Relaxed structures from a DFT study of N on O's site near the interface of amorphous SiO2 on amorphous InGaZnO4

They can include metastable forms and reference structures, such as a clean host or a free molecule. Learned potentials proposed many of the starting structures, and made any amorphous part.

A periodic cell (Ga40In40NO299Si70Zn40, charge +5), relaxed in HSE06:
490
Lattice="11 11 0 -11 11 0 0 0 26.3236" pbc="T T T"
Si 9.35 10.165 0.012
O 7.653 9.99 0.142
Si -1.695 10.08 0.086
O -6.286 10.342 0.107
O -3.383 9.999 0.207
O 4.659 10.298 0.209
O -1.194 11.531 0.418
O 9.752 11.623 0.418
O 6.688 12.917 0.389
Zn 0.511 16.813 0.445
Zn 0.446 5.817 0.543
O 1.555 7.49 0.52
O -4.251 12.914 0.548
Zn -2.114 13.124 0.509
O 1.598 18.506 0.523
Zn -2.202 2.201 0.583
O -6.325 14.771 0.637
O 4.622 14.795 0.563
O 2.152 2.513 0.737
Ga 6.276 11.171 0.666
O 2.099 13.534 0.68
O -8.927 10.432 0.835
O 2.001 10.443 0.798
Ga -4.745 11.166 0.754
In -5.598 5.825 0.909
In 5.431 5.813 0.93
O -1.379 17.045 0.924
O -1.453 6.038 1.029
O -0.897 20.116 1.033
O 6.742 7.44 1.114
O -4.317 7.459 1.124
O -1.013 9.041 1.159
In -2.21 18.657 1.743
Ga 0.871 8.801 1.837
Ga 0.959 19.846 1.82
In -2.365 7.591 1.915
Zn 2.996 14.91 1.905
Zn 3.01 3.893 1.955
O -1.929 14.292 2.042
In 1.795 12.076 2.138
O 1.056 15.806 2.144
O -1.933 3.23 2.191
O 1.066 4.773 2.19
In -9.116 12.045 2.206
Zn 4.469 9.539 2.448
O 6.021 10.882 2.443
O -4.995 10.824 2.525
O 4.313 5.484 2.689
Zn -6.436 9.449 2.719
O 4.306 16.488 2.674
O -8.321 8.522 2.845
O 2.637 8.552 2.778
Ga -0.352 14.737 2.8
Ga -0.308 3.659 2.856
O -0.065 7.584 3.122
O -10.293 10.338 3.148
O 0.65 10.35 3.114
O -0.101 18.621 3.076
Zn -3.172 13.569 3.241
O 5.992 13.931 3.199
O 3.433 11.027 3.275
O 0.422 13.155 3.324
O -5.024 13.898 3.269
O 0.511 2.109 3.415
O -7.537 10.982 3.4
O -7.828 13.567 3.429
O 3.113 13.597 3.372
O 8.21 8.681 3.454
Zn 7.848 13.576 3.488
Zn 3.585 7.08 3.648
O -2.876 8.59 3.674
Zn 7.41 10.419 3.731
Zn 0.785 17.026 3.737
Zn 3.634 18.051 3.748
Zn 0.779 5.979 3.816
Zn -3.601 10.362 3.841
Ga -5.49 15.566 3.825
Ga 5.526 15.594 3.791
O -3.984 16.653 3.821
In 4.982 12.282 3.925
O -4.014 5.705 3.957
O 5.049 8.362 4.109
Ga 2.181 9.929 4.076
In -6.012 12.26 4.053
Zn 6.756 7.535 4.206
Ga -8.808 9.875 4.164
O 8.555 11.905 4.238
O -2.521 11.98 4.158
O -5.921 8.305 4.312
O -0.7 4.647 4.447
O -0.776 15.716 4.411
In -0.437 11.709 4.568
In -0.372 0.666 4.662
In -1.084 8.248 4.805
In -1.13 19.289 4.771
O 2.366 6.277 4.939
Zn -4.197 7.485 4.855
O 2.317 17.225 4.92
Ga -8.541 13.257 5.113
Ga 2.472 13.279 5.07
O 6.17 10.98 5.202
O -4.808 10.995 5.31
In -2.618 5.021 5.379
O 1.638 11.646 5.351
In -2.705 16.177 5.405
O -9.304 11.607 5.474
O -6.253 15.742 5.489
O 4.74 15.67 5.465
O 7.31 14.23 5.601
O -8.529 9.038 5.729
O 2.456 9.122 5.655
O -0.858 10.028 5.731
O -3.766 14.378 5.697
Zn 5.069 9.414 5.808
O 4.172 12.937 5.82
O -2.875 18.385 5.79
O -0.631 20.936 5.803
O -2.42 7.014 5.907
O -6.859 12.953 5.949
Zn -5.959 9.415 5.982
O 1.758 3.681 6.051
Zn -0.194 14.793 6.114
Zn -0.176 3.746 6.196
Ga 3.051 5.006 6.23
O 0.147 7.164 6.192
In -3.128 12.394 6.237
O -0.94 12.998 6.206
O 1.798 14.632 6.16
Ga 3.09 16.008 6.241
O -0.001 18.092 6.154
O -0.919 1.949 6.276
In 7.885 12.216 6.319
Ga 1.889 7.586 6.423
Ga 1.774 18.515 6.453
Ga 5.671 14.61 6.71
Ga -5.417 14.619 6.776
O -4.785 8.068 6.981
In 1.913 10.614 7.179
O -1.634 15.972 7.228
O -1.54 4.839 7.314
O 5.816 8.184 7.289
Ga 7.61 8.509 7.303
O 4.125 10.259 7.329
In -9.041 10.501 7.278
O 3.017 6.491 7.437
O 2.847 17.378 7.42
Ga -1.079 6.726 7.515
O -6.875 10.246 7.527
O 7.962 10.367 7.459
Ga 4.472 12.064 7.502
O 6.11 12.901 7.531
Zn -1.116 10.021 7.633
O -4.923 12.934 7.575
O -4.385 4.947 7.709
Zn 9.903 9.944 7.726
Ga -6.535 12.053 7.654
Ga -0.889 17.665 7.725
O 3.868 4.082 7.812
O -3.112 10.788 7.763
O -4.534 15.994 7.806
Zn 5.111 6.463 7.948
O 3.99 14.941 7.887
Ga -3.54 8.96 7.966
Zn -0.535 1.795 8.225
O 1.62 8.758 8.2
O 2.756 12.302 8.21
Zn -0.588 12.806 8.196
O 1.503 19.625 8.222
O -1.822 8.287 8.28
O -2.473 13.306 8.336
O -1.873 19.104 8.306
Zn -5.259 6.654 8.366
O -10.691 11.068 8.434
O 0.254 11.084 8.415
O 8.509 13.193 8.39
O -8.186 12.431 8.526
Ga 2.444 14.067 8.508
Ga -3.076 15.065 8.548
Ga -2.98 4.014 8.568
Ga 2.534 3.243 8.718
O 0.689 3.346 8.832
O 0.62 14.298 8.75
O 0.275 6.275 8.89
O 0.372 17.164 8.952
Ga -3.975 12.202 9.113
In 4.783 9.493 9.185
Ga 6.844 12.437 9.303
In 2.131 7.14 9.385
In 2.327 17.986 9.386
O -6.622 7.606 9.46
O 5.12 11.569 9.509
O 4.238 7.37 9.61
O -5.859 11.645 9.634
Ga -0.176 4.708 9.72
O -4.166 8.964 9.703
In -6.224 9.579 9.735
Ga -0.19 15.617 9.736
Zn 4.903 15.133 9.794
Zn 0.969 9.745 9.919
O -4.224 14.125 9.923
O 6.671 14.243 9.893
O -2.036 15.843 9.894
O -2.022 4.858 9.962
O 6.584 8.604 9.987
Zn 0.916 20.561 9.962
O 3.234 14 10.276
O -4.764 5.997 10.434
O 3.378 3.396 10.52
O 2.93 10.047 10.557
Zn -5.753 15.007 10.575
O 3.433 16.567 10.585
O -8.102 10.064 10.714
O -3.254 11.519 10.688
O 7.723 11.636 10.73
In -7.819 12.123 10.698
O -0.826 21.168 10.652
In 8.207 9.562 10.815
In -2.59 9.507 10.948
O -0.608 10.175 10.935
In 3.334 12.045 10.858
Ga 5.504 7.394 11
O -4.77 16.728 11.077
O 1.416 18.979 11.142
Ga -3.118 5.758 11.216
O 1.45 7.936 11.221
Ga -6.238 6.67 11.332
O -1.213 2.488 11.381
O 0.665 4.939 11.388
O -1.083 13.313 11.415
O 0.514 15.853 11.407
Ga -2.923 16.608 11.36
Ga -0.534 0.78 11.497
In -3.109 13.388 11.537
Zn 2.382 15.219 11.532
O 1.244 1.31 11.608
O -2.106 7.25 11.669
In 7.75 13.605 11.742
O -1.996 18.101 11.772
Ga -0.263 11.745 11.888
Zn 2.45 4.319 12.029
O 1.439 12.427 11.979
O -6.213 8.425 12.063
O 4.897 8.661 12.156
O 3.617 6.028 12.282
In -0.027 6.92 12.253
O 5.777 13.347 12.308
In 0.218 17.802 12.372
Zn -0.415 3.768 12.629
O -3.41 4.555 12.569
In 2.89 9.206 12.633
O -5.015 13.555 12.573
O -2.817 15.231 12.594
In -8.255 8.873 12.666
Zn -0.589 14.77 12.666
O 7.682 9.458 12.836
O -7.29 12.008 12.791
O -3.418 9.447 12.883
N 2.945 6.781 13.039
O 3.726 11.833 12.958
O 4.593 16.654 13.074
O 10.061 11.03 13.23
Si -5.887 12.462 13.435
O 2.248 17.833 13.394
Ga -5.215 9.115 13.537
O -1.038 10.992 13.474
Si 5.159 12.421 13.505
O 2.498 15.118 13.459
O -0.745 5.452 13.623
O 1.984 6.271 13.577
Zn -2.506 7.838 13.628
Zn -2.411 18.875 13.558
O -0.479 19.362 13.638
O 2.598 3.285 13.653
O -0.615 8.324 13.711
Ga 5.842 9.251 13.653
O -5.023 11.149 13.737
Zn 8.038 11.181 13.666
In -9.341 12.345 13.656
O -0.619 16.458 13.743
O 1.39 10.041 13.75
O -9.572 10.213 13.817
O 6.077 11.124 13.831
Zn -3.03 11.08 13.914
In 2.055 12.995 13.945
O 8.308 13.055 13.949
In 5.947 15.145 13.878
Si 3.149 16.572 13.907
O -0.04 2.543 14.121
Si -0.163 20.864 14.076
Si -0.129 9.797 14.181
O -0.083 13.597 14.152
In -4.032 14.67 14.244
O -2.755 12.985 14.315
O -4.344 7.673 14.432
O 6.701 7.764 14.429
O -6.872 9.223 14.503
O 4.12 9.261 14.539
O 4.936 13.508 14.653
O -6.13 13.496 14.75
Si -1.465 2.473 14.937
Si -1.357 13.438 15.106
Si -7.591 14.242 15.052
Si -1.186 5.4 15.188
O -4.718 16.236 15.194
Si -1.17 16.41 15.238
O -2.32 6.565 15.421
O -2.368 17.515 15.373
O -1.814 3.95 15.484
O -4.59 5.19 15.512
O -1.883 14.952 15.531
O 3.431 16.605 15.492
Si -4.017 17.627 15.544
O 3.465 4.736 15.642
Si -3.977 6.626 15.645
O -0.725 21.003 15.589
O -0.573 9.933 15.747
O 2.125 12.871 15.913
O -8.423 13.06 15.878
O 0.083 5.612 16.149
Si 4.073 9.626 16.128
Si -6.857 9.659 16.081
O -1.235 1.486 16.181
O 0.038 16.645 16.225
O -5.528 10.556 16.301
O -1.1 12.463 16.34
O 5.408 10.484 16.405
O -8.169 10.555 16.43
O -3.006 10.738 16.493
O 2.762 10.419 16.59
O 7.915 10.739 16.579
Si 9.512 10.963 16.65
Si -1.386 10.911 16.737
O 6.615 7.114 17.02
O 4.23 8.289 17.007
O 4.402 14.698 17.037
Si 3.589 16.068 17.021
O -4.343 7.307 17.054
O -6.736 8.442 17.105
Si 2.482 11.932 17.146
Si -8.354 11.983 17.168
Si 3.589 4.878 17.28
Si -4.392 11.078 17.308
Si 6.522 11.16 17.331
O 6.296 12.758 17.397
O -4.611 12.68 17.534
O -6.527 14.547 17.481
O 2.101 15.894 17.646
Si 0.548 5.456 17.684
Si 0.595 16.459 17.717
O 2.056 4.841 17.779
Si -5.726 7.438 17.893
Si 5.257 7.398 17.862
Si 4.95 13.502 17.949
O 4.423 6.022 18.01
O -9.724 12.118 17.962
O 3.783 12.389 18.004
O 4.438 17.076 17.961
O 10.099 10.7 18.114
O 1.271 11.903 18.208
O -7.114 12.213 18.17
O 0.545 6.948 18.299
O -1.012 10.651 18.264
Si -5.916 13.306 18.28
O 0.565 17.956 18.322
O -0.463 4.5 18.501
O -0.399 15.468 18.516
O -4.468 10.404 18.758
O 6.501 10.557 18.826
Si 0.042 0.722 18.946
Si -0.023 11.645 19.106
O 5.775 8.059 19.245
O -0.866 2.01 19.262
O -5.251 7.996 19.339
O -0.893 12.987 19.332
O 5.32 14.085 19.413
O 2.588 8.05 19.59
O 2.591 19.076 19.633
Si 1.143 7.336 19.738
Si -0.659 3.521 19.776
O -5.557 13.806 19.756
Si -0.657 14.506 19.794
Si 1.137 18.372 19.76
Si -5.117 9.508 19.94
Si 5.855 9.561 19.911
O -6.644 9.898 20.328
O 4.314 9.889 20.28
O -10.407 11.031 20.276
O 3.162 3.95 20.45
O 0.17 8.352 20.526
O 0.38 10.982 20.504
O 3.107 15.043 20.45
O 0.16 19.429 20.488
O 1.361 5.976 20.568
O 1.288 17.022 20.615
O 0.673 3.484 20.68
O -1.907 4.007 20.691
O 0.649 14.497 20.725
Si 4.685 14.843 20.672
O -1.935 15.029 20.659
Si 3.337 8.745 20.852
Si -7.667 8.783 20.895
Si -6.294 14.744 20.853
O 5.283 16.337 20.88
O -5.672 16.238 20.952
Si 1.801 4.532 21.102
Si 1.756 15.573 21.124
O -4.273 9.707 21.283
O 6.643 9.688 21.302
Si 0.661 20.763 21.27
Si 0.649 9.659 21.373
O 4.099 7.574 21.683
O -6.948 7.621 21.766
O -8.81 9.531 21.759
O 2.212 9.466 21.754
O 4.935 13.991 22.016
Si -5.977 6.374 22.089
Si 5.067 6.356 22.1
Si -2.217 14.952 22.248
Si -2.205 3.912 22.278
O -6.164 13.984 22.26
O 6.514 6.955 22.44
O -4.532 6.958 22.454
O 7.517 13.978 22.552
O -3.55 14.109 22.566
O -0.253 21.007 22.552
O 1.983 4.69 22.692
O 1.906 15.721 22.716
O -2.091 8.008 22.826
O -0.141 9.768 22.754
Si -4.22 10.346 22.787
Si 6.677 10.35 22.796
O -4.884 11.818 22.845
O -2.068 19.087 22.809
O 5.986 11.808 22.874
O -2.393 16.433 22.936
O -0.857 3.401 23.006
O -2.482 5.375 22.963
Si 6.068 13.405 22.994
O -0.89 14.364 22.952
O -2.636 10.581 23.067
O 8.252 10.629 23.069
Si -4.909 13.397 23.088
Si -3.131 6.846 23.201
Si -3.073 17.89 23.179
Si 9.42 9.56 23.317
O 4.373 16.537 23.342
O 4.412 5.57 23.383
Si -1.557 9.436 23.4
Si 2.957 5.046 23.915
O -4.89 9.395 23.882
O 6.033 9.387 23.906
Si 2.926 16.044 23.904
O 5.736 13.882 24.513
Si -0.441 14.414 24.504
Si -0.449 3.466 24.572
O -5.19 13.758 24.64
O 0.725 2.392 24.84
O 2.989 3.694 24.824
O 2.393 6.325 24.751
O -3.385 6.9 24.815
O 0.722 13.325 24.758
O 2.963 14.671 24.776
O 2.386 17.321 24.769
O -3.326 17.913 24.797
O -1.263 20.55 24.894
O -1.353 9.387 24.994
O -8.166 9.098 25.085
O 2.833 9.075 25.097
O -8.057 11.919 25.145
O 2.969 11.904 25.139
O -0.101 15.9 25.098
O -0.124 4.963 25.153
O -1.881 3.216 25.328
O -1.875 14.165 25.267
Si 2.23 2.377 25.438
Si 2.216 13.354 25.39
In -4.753 8.434 25.627
In 6.271 8.389 25.616
In -2.276 16.236 25.62
In -2.302 5.284 25.669
Si 2.769 7.565 25.724
Si 2.788 18.586 25.704
Si -7.867 10.483 25.911
Si 3.096 10.466 25.915
Si 5.916 14.235 26.073
O -6.655 7.31 26.171
O 4.327 7.293 26.226
Si -5.026 14.202 26.174
O -4.146 4.562 26.309
O -4.112 15.558 26.32

A periodic cell (Ga40In40NO299Si70Zn40, charge +4, net moment 1 μB), relaxed in HSE06:
490
Lattice="11 11 0 -11 11 0 0 0 26.3236" pbc="T T T"
Si 9.348 10.141 0.036
O -4.101 15.566 0.036
O 7.654 9.984 0.134
Si -1.672 10.058 0.088
O -6.246 10.338 0.072
O 4.74 10.304 0.069
O -3.362 9.981 0.206
O -1.172 11.517 0.38
O 9.766 11.595 0.449
O 6.715 12.91 0.407
O 1.555 7.49 0.528
Zn -2.067 13.119 0.485
Zn 0.475 16.834 0.502
O 1.586 18.512 0.515
Zn -2.174 2.183 0.587
Zn 0.441 5.811 0.564
O -4.219 12.911 0.569
O 4.646 14.767 0.575
O 2.166 2.512 0.743
Ga 6.292 11.162 0.685
O 2.15 13.513 0.708
O -6.309 14.754 0.653
O -8.882 10.444 0.834
O 2.103 10.435 0.819
Ga -4.717 11.158 0.752
In -5.6 5.804 0.904
In 5.421 5.82 0.947
O -1.462 6.037 1.014
O -1.423 17.079 0.952
O -4.336 7.451 1.125
O 6.674 7.481 1.089
O -0.939 20.08 1.07
O -0.998 9.038 1.183
In -2.328 18.661 1.776
Ga 0.939 19.793 1.849
In -2.378 7.59 1.889
Ga 0.908 8.753 1.885
Zn 3.02 14.886 1.945
Zn 3.007 3.885 1.97
O -1.882 14.265 2.039
O 1.086 15.776 2.138
O -1.926 3.232 2.19
O 1.063 4.758 2.2
In -9.1 12.029 2.209
In 1.891 12.03 2.161
O -4.979 10.798 2.516
O 6.04 10.835 2.458
Zn 4.583 9.448 2.623
O 4.288 5.44 2.69
Zn -6.413 9.421 2.721
O 4.331 16.448 2.682
O -8.278 8.496 2.833
O 2.689 8.506 2.827
Ga -0.279 14.654 2.785
Ga -0.301 3.639 2.871
O -0.033 7.535 3.119
O -10.268 10.306 3.136
O 0.707 10.28 3.144
O -0.024 18.572 3.073
Zn -3.165 13.489 3.162
O 6.002 13.882 3.212
O 3.491 10.982 3.323
O 0.454 13.055 3.278
O -5.006 13.852 3.29
O 0.504 2.075 3.4
O -7.518 10.964 3.405
O 3.132 13.566 3.438
O 8.177 8.621 3.536
Zn 7.859 13.53 3.46
O -7.832 13.559 3.452
Zn 3.644 7.037 3.699
O -2.866 8.557 3.661
Zn 3.666 18.026 3.75
Zn 0.804 5.945 3.848
Zn -3.582 10.329 3.834
Zn 7.42 10.359 3.788
Ga -5.488 15.533 3.806
Ga 5.544 15.549 3.807
O -4.009 16.614 3.781
Zn 0.826 16.975 3.777
O -4.003 5.663 3.973
In 5.022 12.244 3.994
Ga -8.785 9.837 4.149
Ga 2.235 9.888 4.12
O -2.494 11.947 4.134
In -5.998 12.223 4.069
O 5.117 8.277 4.188
O 8.546 11.885 4.244
O -5.888 8.276 4.312
O -0.64 15.583 4.417
O -0.665 4.602 4.482
Zn 6.829 7.446 4.59
In -0.405 11.664 4.566
In -0.374 0.641 4.653
In -1.069 8.216 4.78
In -1.092 19.207 4.752
Zn -4.174 7.45 4.867
O 2.382 17.173 4.923
O 2.391 6.236 4.966
Ga -8.52 13.239 5.139
Ga 2.525 13.209 5.145
O 6.185 10.933 5.25
In -2.581 16.014 5.23
O -4.78 10.958 5.302
In -2.605 4.978 5.391
O 1.66 11.583 5.395
O -9.303 11.6 5.47
O 4.748 15.579 5.472
O -6.244 15.681 5.495
O 7.298 14.203 5.632
O -8.482 9.026 5.721
O 2.621 9.103 5.703
O -0.877 9.993 5.71
O -3.725 14.332 5.727
O -2.547 18.021 5.709
O -0.647 20.901 5.745
O -2.387 6.983 5.885
Zn 5.07 9.387 5.9
O 4.191 12.817 5.903
Zn -5.939 9.382 5.985
O -6.835 12.938 5.96
O 0.103 18.048 6.116
O 1.806 3.639 6.164
O 0.19 7.167 6.169
In -3.09 12.332 6.229
O -0.907 12.931 6.209
Zn -0.145 14.725 6.211
O -0.923 1.921 6.283
Zn -0.157 3.713 6.255
Ga 3.09 4.988 6.261
In 7.897 12.237 6.341
O 1.858 14.569 6.253
Ga 3.124 15.995 6.25
Ga 1.935 7.578 6.438
Ga 1.824 18.52 6.495
Ga -5.378 14.56 6.738
Ga 5.678 14.584 6.769
O 6.081 7.989 6.94
O -4.763 8.036 6.981
In 1.996 10.572 7.241
O -1.619 15.853 7.223
O -1.534 4.831 7.309
In -9.009 10.508 7.27
O 3.092 6.471 7.439
O 2.908 17.366 7.436
Ga -1.048 6.705 7.488
O -6.841 10.222 7.526
O -4.896 12.877 7.545
Ga -1.01 17.649 7.545
Zn -1.085 9.98 7.615
O 4.246 10.155 7.576
O 8.012 10.543 7.619
Ga 4.518 11.991 7.639
O 6.127 12.877 7.599
Zn -1.067 20.903 7.643
O -4.377 4.961 7.707
Ga -6.521 12.029 7.676
O -3.078 10.748 7.759
O 3.907 4.016 7.919
Zn 5.178 6.581 7.911
Ga 7.431 8.784 7.874
O 4.025 14.921 7.913
O -4.632 15.901 7.926
Ga -3.519 8.929 7.972
Zn -0.581 1.739 8.249
O 1.607 8.715 8.172
Zn -0.57 12.752 8.225
O -1.862 19.137 8.227
O 1.555 19.636 8.203
O -1.798 8.25 8.268
O 2.767 12.278 8.254
O -2.444 13.254 8.327
Zn -5.279 6.654 8.387
O -10.69 11.034 8.408
O 0.281 11.034 8.426
O 8.521 13.247 8.449
O -8.213 12.381 8.48
Ga 2.427 14.065 8.451
Ga -3.026 15.027 8.481
Ga -2.985 4.053 8.597
Ga 2.441 3.183 8.664
O 0.595 14.301 8.73
O 0.611 3.307 8.811
O 0.325 6.202 8.819
O 0.309 17.206 8.836
Ga -3.956 12.195 9.107
In 2.124 7.113 9.367
Ga 6.879 12.469 9.363
In 2.284 17.982 9.381
O -6.648 7.623 9.475
O 4.236 7.422 9.601
O 6.737 8.902 9.624
In 4.726 9.597 9.642
O -5.882 11.658 9.622
Ga -0.191 4.695 9.732
O -4.171 8.967 9.698
In -6.236 9.592 9.736
O 5.089 11.687 9.673
Ga -0.227 15.681 9.655
Zn -5.854 15.093 9.771
Zn 4.869 15.117 9.835
Zn 0.894 9.706 9.949
O -4.253 14.077 9.851
O 6.667 14.292 9.918
O -2.076 15.843 9.866
Zn 0.917 20.614 9.936
O -2.03 4.928 9.963
O 3.148 14.063 10.26
O 3.311 3.385 10.434
O -4.769 6.044 10.441
O 3.407 16.6 10.601
O -8.115 10.105 10.716
O 2.858 10.13 10.682
O 10.191 10.228 10.667
O -3.293 11.53 10.705
In -7.812 12.172 10.708
In 8.245 9.616 10.835
O 7.733 11.706 10.835
O -0.661 10.237 10.947
In 3.223 12.151 10.936
O -4.829 16.72 10.86
In -2.62 9.526 10.967
O 1.358 8 11.118
O 1.385 19.011 11.109
Ga -3.117 5.832 11.222
Ga -6.256 6.711 11.322
Ga 5.005 7.018 11.265
Ga -3.016 16.656 11.269
O -1.22 2.563 11.398
O 0.662 4.955 11.372
O -1.182 13.352 11.44
O 0.446 15.907 11.356
Ga -0.558 0.849 11.503
In -3.211 13.445 11.514
Zn 2.307 15.279 11.522
O 1.229 1.342 11.6
O -2.089 7.304 11.681
O -2.065 18.145 11.7
In 7.741 13.707 11.778
O 4.938 8.734 11.931
Ga -0.34 11.799 11.901
Zn 2.515 4.402 11.969
O 1.35 12.509 12.004
O -6.231 8.467 12.068
O 3.615 6.104 12.173
In 0.027 6.926 12.315
O 5.739 13.51 12.335
In 0.175 17.845 12.33
Zn -0.372 3.813 12.649
O -3.413 4.653 12.595
In -8.28 8.915 12.645
O -5 13.508 12.65
Zn -0.685 14.833 12.63
O -2.894 15.315 12.56
In 2.794 9.166 12.657
O 7.667 9.483 12.83
O -7.311 12.007 12.813
O -3.444 9.481 12.896
O 3.663 12.045 13.017
N 2.939 6.941 13.102
O 4.574 16.719 13.083
O 10.021 11.077 13.23
O 2.212 17.888 13.378
O 1.883 6.37 13.484
Ga 5.83 9.301 13.519
O -1.08 11.04 13.497
Si -5.915 12.453 13.484
Si 5.142 12.542 13.513
O 2.466 15.185 13.451
Zn -2.457 18.86 13.505
O 2.576 3.334 13.604
O -0.785 5.473 13.647
Zn -2.515 7.87 13.624
Ga -5.239 9.136 13.557
Zn 8 11.25 13.607
In -9.359 12.376 13.64
O -0.533 19.402 13.589
O -0.634 8.369 13.73
O 6.033 11.188 13.67
O -0.646 16.512 13.73
O 1.35 10.101 13.761
O -9.61 10.237 13.794
O -5.064 11.135 13.804
Zn -3.068 11.133 13.904
In 5.942 15.233 13.9
Si 3.123 16.636 13.896
In 1.968 13.092 13.97
O 8.292 13.106 13.956
O -0.05 2.575 14.133
Si -0.201 20.895 14.052
Si -0.167 9.846 14.195
O -0.143 13.681 14.153
In -4.081 14.7 14.213
O 6.562 7.711 14.258
O -4.344 7.704 14.442
O 4.129 9.342 14.43
O -2.794 13.031 14.354
O -6.901 9.229 14.523
O 5.045 13.555 14.735
O -6.194 13.502 14.777
Si -1.477 2.507 14.944
Si -7.645 14.279 15.016
Si -1.402 13.502 15.124
Si -1.209 5.426 15.212
O -4.77 16.236 15.21
Si -1.227 16.479 15.215
O -2.448 17.58 15.277
Si -4.108 17.664 15.449
O -1.83 3.973 15.518
O -2.332 6.598 15.466
O -1.925 15.023 15.537
O 3.405 16.662 15.483
O 3.429 4.753 15.637
O -4.614 5.246 15.559
O -0.741 21.016 15.577
Si -3.988 6.678 15.673
O -0.593 9.989 15.764
O 2.072 13.009 15.944
O -8.494 13.117 15.861
Si 4.069 9.729 16.024
Si -6.892 9.693 16.089
O -1.239 1.507 16.178
O 0.069 5.63 16.165
O -0.061 16.757 16.242
O -5.557 10.575 16.333
O 5.411 10.575 16.297
O -8.197 10.61 16.408
O -1.122 12.523 16.354
O 2.76 10.54 16.455
O -3.029 10.782 16.514
O 7.901 10.776 16.553
Si 9.5 10.983 16.633
Si -1.412 10.968 16.746
O 6.547 7.231 16.902
O 4.186 8.415 16.939
O 4.363 14.754 17.05
Si 3.552 16.123 17.011
O -4.382 7.38 17.065
O -6.795 8.491 17.135
Si -8.396 12.037 17.145
Si 2.467 12.008 17.117
Si 3.569 4.921 17.264
Si -4.417 11.113 17.323
Si 6.503 11.221 17.277
O 6.293 12.818 17.373
O -4.637 12.716 17.534
O -6.497 14.642 17.531
O 2.052 15.95 17.608
Si 0.537 5.465 17.693
Si 0.548 16.519 17.709
O 2.044 4.848 17.791
Si 5.205 7.495 17.776
O 4.362 6.132 17.929
Si -5.769 7.49 17.903
Si 4.943 13.551 17.93
O -9.755 12.144 17.962
O 3.782 12.428 17.975
O 4.398 17.124 17.964
O 10.074 10.717 18.104
O -7.154 12.288 18.138
O 1.281 11.895 18.204
O 0.54 6.954 18.316
O -1.029 10.693 18.27
Si -5.936 13.352 18.279
O 0.551 17.999 18.351
O -0.479 4.512 18.511
O -0.423 15.51 18.518
O -4.486 10.45 18.78
O 6.444 10.606 18.766
Si 0.017 0.732 18.945
Si -0.018 11.666 19.105
O 5.744 8.115 19.17
O -0.889 2.02 19.279
O -0.874 13.017 19.329
O -5.285 8.037 19.352
O 5.324 14.11 19.402
O 2.586 8.08 19.584
Si 1.153 7.346 19.746
O 2.59 19.116 19.656
Si -0.676 3.533 19.784
O -5.572 13.783 19.778
Si -0.658 14.538 19.793
Si 1.144 18.395 19.784
Si 5.841 9.602 19.866
Si -5.126 9.544 19.957
O 4.312 9.921 20.287
O -10.428 11.032 20.27
O -6.646 9.94 20.369
O 3.108 15.033 20.446
O 3.15 3.917 20.478
O 0.176 8.355 20.538
O 0.379 10.992 20.502
O 0.16 19.433 20.528
O 1.397 5.988 20.575
O 1.321 17.041 20.625
O 0.658 3.503 20.685
O -1.917 4.022 20.707
O 0.649 14.526 20.719
Si 4.689 14.858 20.668
O -1.93 15.047 20.674
Si 3.34 8.768 20.849
Si -7.668 8.817 20.922
Si -6.3 14.733 20.869
O -5.7 16.238 20.934
O 5.26 16.362 20.873
Si 1.798 4.532 21.112
Si 1.768 15.583 21.127
O 6.674 9.72 21.235
O -4.262 9.725 21.291
Si 0.653 20.782 21.288
Si 0.65 9.67 21.375
O 4.109 7.592 21.663
O -6.948 7.648 21.786
O 2.214 9.482 21.756
O -8.816 9.565 21.78
O 4.956 14.01 22.012
Si -5.981 6.391 22.092
Si 5.062 6.362 22.081
Si -2.202 3.91 22.296
O -6.139 13.998 22.287
Si -2.199 14.969 22.267
O 6.523 6.938 22.4
O -4.524 6.957 22.443
O 7.529 13.966 22.568
O -3.522 14.108 22.581
O -0.262 21.029 22.567
O 1.968 4.685 22.703
O 1.922 15.712 22.719
O -2.082 7.997 22.826
O -0.142 9.776 22.754
Si -4.213 10.348 22.802
Si 6.681 10.343 22.75
O 5.983 11.799 22.837
O -2.071 19.092 22.823
O -4.865 11.825 22.869
O -0.847 3.404 23.012
O -2.488 5.367 22.997
Si 6.073 13.393 22.991
O -0.861 14.4 22.966
O -2.39 16.445 22.958
O -2.631 10.568 23.1
O 8.247 10.628 23.07
Si -4.883 13.405 23.109
Si -3.135 6.848 23.21
Si -3.088 17.901 23.185
Si 9.417 9.565 23.335
O 4.381 16.547 23.346
O 4.397 5.591 23.368
Si -1.548 9.421 23.412
O 6.035 9.342 23.82
Si 2.949 5.061 23.916
O -4.894 9.383 23.876
Si 2.932 16.056 23.911
O 5.74 13.842 24.519
Si -0.43 14.456 24.525
Si -0.431 3.461 24.578
O 2.368 6.342 24.736
O -5.154 13.766 24.661
O 2.384 17.344 24.747
O 0.749 2.393 24.838
O 3.001 3.715 24.835
O -3.394 6.908 24.821
O 0.73 13.369 24.802
O 2.973 14.693 24.799
O -3.37 17.925 24.795
O -1.253 20.551 24.908
O -1.329 9.346 25.003
O -8.15 9.105 25.085
O 2.831 9.079 25.087
O -8.023 11.934 25.141
O 2.967 11.914 25.124
O -0.108 15.942 25.125
O -0.115 4.958 25.161
O -1.861 3.201 25.333
O -1.872 14.197 25.268
Si 2.254 2.386 25.444
Si 2.235 13.367 25.413
In -4.777 8.438 25.633
In 6.2 8.433 25.595
In -2.287 16.272 25.63
In -2.299 5.276 25.652
Si 2.756 7.571 25.718
Si 2.781 18.593 25.703
Si -7.839 10.493 25.906
Si 3.144 10.472 25.893
Si 5.934 14.213 26.076
O -6.667 7.298 26.179
O 4.307 7.277 26.208
Si -5.001 14.204 26.2
O -4.142 4.555 26.283
